We ran HSE06 on r²SCAN geometries on an O atom (bonded to 1 Ga and 3 Zn at 1.87 to 2.07 Å) in amorphous In-Ga-Zn-O (In:Ga:Zn = 1:1:4) (melt-quench model no. 6, without defects) (remark: such values missed their lab check; a learned potential made the glass) and found that its ¹⁷O quadrupole coupling constant (C_Q) is -2.81 MHz.